HSE run on monoclinic sodium metazirconate (C2/m, monoclinic) finished: calculated bandgap energy = 6.10 eV
r²SCAN run on monoclinic YAs2P3 (P2_1/m, monoclinic) finished: enthalpy of formation = -0.60 eV atom⁻¹